RhNb (space group P4/mmm, #123)
functional: r2SCAN
Nb 4d PDOS per atom integrated over occupied states: 4.1
centre of gravity of the occupied Nb 4d states with respect to the Fermi energy: -2.46 eV
Rh 4d PDOS per atom integrated over occupied states: 8.2
centre of gravity of the occupied Rh 4d states with respect to the Fermi energy: -2.98 eV

TiAgRbBr6 (space group P312, #149)
functional: r2SCAN+SOC
valence-band spin-splitting energy: 19 meV
spin splitting of the conduction band: 0.00 meV

PtGd (space group Pnma, #62)
functional: r2SCAN
calculated band gap: 0.00 eV

Cs3Rb(TeO3)2 (space group P-3m1)
functional: HSE06
calculated Eg (direct): 4.81 eV
calculated Eg^SOC: 4.65 eV
calculated min. direct gap (incl. SOC): 4.79 eV